Calculated properties

monoclinic ZrTi₄NbN₆ in P2/m, neutral Ti vacancy defect (v_Ti) (site 1 of 2), 24-site supercell | MN15-L | density of states within about 0.4 eV of the Fermi level 0.329 states/eV per atom
La3Ni2N3SbP in Cmcm | r2SCAN | density of states within about 0.4 eV of the Fermi level 0.315 states/eV per atom | energy of mixing from La3Ni2N3P2 and La3Ni2N3Sb2 in the I4/mmm structure 12.80 meV/atom
TaRuCoZn in F-43m, Pt substituting for Ru, 1 in 8 | r2SCAN+rVV10 | density of states within about 0.4 eV of the Fermi level 0.419 states/eV per atom
tetragonal Ag₆InSb in I4/mmm | r2SCAN+SOC | density of states within about 0.4 eV of the Fermi level 0.254 states/eV per atom
monoclinic Ag₂Al in P2/m, Mg-for-Ag substitution (Mg_Ag) (next to 10 Ag and 2 Al), on 1 of 16 sublattice sites | OFR2 | density of states within about 0.4 eV of the Fermi level 0.261 states/eV per atom
cubic Co₃Sn₇ in Im3̄m, Sb-for-Sn substitution (Sb_Sn) (7-fold site), on 1 of 28 sublattice sites | MS0 | density of states within about 0.4 eV of the Fermi level 0.447 states/eV per atom
tetragonal Mg₇CuO₈ in P4/mmm, neutral Mg vacancy defect (v_Mg) (site 1 of 4), 32-site supercell | HSE06 (remark: doubtful: a missing or small moment may come from starting with too little spin, or none) | density of states within about 0.4 eV of the Fermi level 0.000 states/eV per atom
orthorhombic La₅Ga₂ in Ibam | WC | density of states within about 0.4 eV of the Fermi level 1.139 states/eV per atom